Computed values

TiFeH2 (titanium iron hydride) in Cmmm, #65, Cmmm symmetry prior to relaxation | PBE | net spin moment: 0.10 μB per atom
GaSe (gallium selenide), nanosheet, +1% in-plane biaxial strain | HSE06 | calculated minimum direct band gap: 2.913 eV
intermetallic TiIn in Pm-3m, #221 | PBE (remark: doubtful) | net spin moment: 0.24 μB per atom
3C-SiC in F-43m, -1% uniaxial strain along [001] | non-SCC DFTB (tight binding) | frequency of the lowest Γ-point optical mode (negative values denote imaginary frequencies): 770.2 cm^-1
CuTaO3 (copper tantalum oxide) in R-3c, #167 | PBEsol (remark: doubtful: it includes the strain energy of another functional's geometry) | enthalpy of formation: -2.03 eV/atom
Hf2SnGeO8 in Cmmm, #65, (001) biaxial strain, ε = +0.5% | PBEsol | conduction-band effective mass: 0.33 m_e
Zn4S3Te in Cm, #8 | PBE | enthalpy of formation: -0.72 eV/atom
intermetallic CoCu in Cmmm, #65, at 5 GPa | MEAM (force field) (remark: doubtful: it relaxed to a cell whose proportions differ from the given one's by over 8%) | volume: 11.5 Å³/atom